Calculated properties

Within DFT (r2SCAN), La₂TiS₅ [Pnma] (at T = 600 K) is found to have a lattice heat conductivity of 1.2 W m⁻¹ K⁻¹, a κ_L (isotopically pure) of 1.2 W m⁻¹ K⁻¹, a polycrystalline lattice thermal conductivity (100 nm grain size) of 1.1 W m⁻¹ K⁻¹, a thermal diffusivity α (lattice only) of 0.63 mm²/s, an isochoric heat capacity per unit volume of 1.91 MJ/(m³ K) and a heat-capacity-weighted anharmonic linewidth-to-frequency ratio in percent of 4.3. Within r2SCAN with spin–orbit coupling, CB electrons in Ag₅PTe₂S₄ [Amm2] (remark: The undoped crystal's own electrons and holes change the coefficient by 10 μV/K or more up to 10²⁰ per cm³ at 300 K, up to 10²⁰ at 600 K and up to 10²⁰ at 900 K, and the second set's often at heavier doping and lower temperature too. Those values hang on the overlap, and on giving electrons and holes the same relaxation time. r2SCAN can close a real gap. HSE06 gives these bands a gap of 0.16 eV) is found to have a maximum power factor per unit relaxation time (PF/τ) for Seebeck magnitudes ≥ 100 μV/K at 600 K of 38 ×10¹⁰ W/(m K² s). magnesium metasilicate ilmenite (at T = 300 K) was studied in DFT (r2SCAN), where its cutoff frequency for 50% of the phonon heat transport in 100 nm grains equals 182 cm⁻¹ and its cutoff frequency for 90% of the phonon heat transport in 100 nm grains equals 415 cm⁻¹. Ag2PdCr2S6 [C2/m] was studied in DFT (r2SCAN), where its specific isochoric heat capacity c_v at T = 298 K equals 0.395 J/g·K. SrRhTeO6 [P312] was studied in DFT (r2SCAN), where its average phonon frequency of the Sr atoms equals 127 cm⁻¹, its average phonon frequency of the Rh atoms equals 266 cm⁻¹, its average phonon frequency of the Te atoms equals 242 cm⁻¹ and its average phonon frequency of the O atoms equals 454 cm⁻¹. YAuAl₃ [I4mm] was studied in PBEsol with spin–orbit coupling, where its resistivity temperature coefficient α at 300 K equals 0.37 % per K, its volume resistivity at 77 K equals 3.0 uOhm cm, its 8 nm wire resistivity at 300 K along the best of three axes equals 44 uOhm cm, its current-weighted carrier mean free path ℓ (300 K) equals 14 nm, its Drude relaxation time at 300 K equals 17 fs and its electron thermal conductivity k_e at 300 K (WF law) equals 41 W m⁻¹ K⁻¹. Within r2SCAN and r2SCAN+rVV10, MgCdTeSe [Cc] (remark: signs depend on the cell's orientation) is found to have a r31 of 0.17 pm/V, a r62 of 0.13 pm/V, a r21 of -0.05 pm/V and a r33 of 0.05 pm/V. Holes in Sc₂Rh₅SiB₂ [P4/mbm] was studied in HSE06 with spin–orbit coupling, where its 300 K Seebeck coefficient when doped to 1e+18 carriers per cubic centimeter equals -9 uV/K, its 300 K Seebeck coefficient when doped to 1e+19 carriers per cubic centimeter equals -9 uV/K, its 300 K Seebeck coefficient when doped to 1e+20 carriers per cubic centimeter equals -10 uV/K and its 300 K Seebeck coefficient when doped to 1e+21 carriers per cubic centimeter equals -14 uV/K. HfGa2 [I41/amd] was studied in DFT (r2SCAN), where its single-axis rms displacement u_rms (Hf, 298 K) equals 0.066 Å and its single-axis rms displacement u_rms (Ga, 298 K) equals 0.083 Å. double perovskite Ba₂CoReO₆ was studied in r2SCAN+U, where its distance to the convex hull equals 12 meV/atom, its mass density equals 7.71 g cm⁻³ and its formation enthalpy with spin-orbit coupling equals -2.426 eV per atom. CaYO(BO₃) [Pnma] (at T = 300 K) was studied in DFT (r2SCAN), where its third-order force as a percentage of the second-order force for classical thermal displacements equals 13, its percentage share of four-phonon interactions in the scattering of heat-conducting phonons equals 11 and its off-diagonal contribution to lattice thermal conductivity in percent equals 8. Cs2IrBr4Cl2 [I4/mmm] (at 300 K) was studied in r2SCAN+rVV10, where its lattice contribution to the thermal conductivity parallel to a equals 0.59 W m⁻¹ K⁻¹, its lattice contribution to the b-axis thermal conductivity equals 0.59 W m⁻¹ K⁻¹ and its c-axis phonon thermal conductivity k_ph equals 0.61 W m⁻¹ K⁻¹.